Computed values

According to r2SCAN+DMFT at 600 K, hexagonal Ti₄AlC₃ [P6₃/mmc] has an absorption coefficient at 5000 nm by DMFT of 27.3 per μm, a paramagnet's gap in DMFT's optics of 0.0 eV, a weight of the conductivity under 0.5 eV by DMFT, as a share of the bands' of 97 %, a reflectance at 5000 nm by DMFT of 84 % and a solar absorptance of a flat surface by DMFT of 48.4 %. At the r2SCAN+DMFT at 600 K with a fixed double counting and no 4f levels on trivalent Ce level, Ce2Co2Ge2C [C2/m] shows an absorption coefficient at 5000 nm by DMFT of 29.1 per μm, a paramagnet's gap in DMFT's optics of 0.0 eV, a weight of the conductivity under 0.5 eV by DMFT, as a share of the bands' of 97 %, a reflectance at 5000 nm by DMFT of 87 % and a solar absorptance of a flat surface by DMFT of 48.9 %. According to r2SCAN+DMFT at 600 K with a fixed double counting and no 4f levels on trivalent Ce, CeFe2GeC [Cmcm] has an absorption coefficient at 5000 nm by DMFT of 21.3 per μm, a paramagnet's gap in DMFT's optics of 0.0 eV, a weight of the conductivity under 0.5 eV by DMFT, as a share of the bands' of 91 %, a reflectance at 5000 nm by DMFT of 79 % and a solar absorptance of a flat surface by DMFT of 46.4 %.